| formula | symmetry | method | remark | alloy formation enthalpy from the F-43m parent compounds YPtSb and ScPtSb [meV/atom] |
|---|---|---|---|---|
| YScPt2Sb2 (yttrium scandium platinum antimonide) | P-4m2, no. 115 | PBEsol0 | doubtful: it includes the strain energy of another functional's geometry | 12.18 |